Computed values

β-magnesium molybdate, point defect Bi(Mo) (site 1 of 2), 1/4 substitution / HSE06 / a-axis lattice constant 10.44 Å / length of lattice vector b 9.322 Å / cell parameter along the c axis 7.144 Å / average distance from the impurity site to the 4 nearest atoms 1.972 Å / relative change in volume per atom 2.782 %